First-principles data

PBEsol, on the structure from r²SCAN, of the electrons alone gives Mn3O(CN2)2 (R-3m, no. 166) an index of refraction (GGA-PBEsol) of 2.845 and a birefringence Δn calculated with PBEsol of 0.991. PBEsol, on the structure from r²SCAN+rVV10, of the electrons alone predicts that CsAuO (Pnma, no. 62) has an index of refraction (GGA-PBEsol) of 2.041 and a birefringence Δn calculated with PBEsol of 0.633.